{"formula": "rhombohedral AuScS2", "sg": "R-3m, #166", "xc": "HSE06 hybrid DFT", "calculated electronic band gap [eV]": 2.22}
{"formula": "cubic Ta3Ir", "sg": "Pm-3n, #223", "case": "lattice fixed to that of Mo3Ir", "measured": "unstrained Ta3Ir (A15, Pm-3n): band gap = 0 eV (a metal, no gap)", "xc": "HSE06 hybrid DFT", "calculated electronic band gap [eV]": 0.00}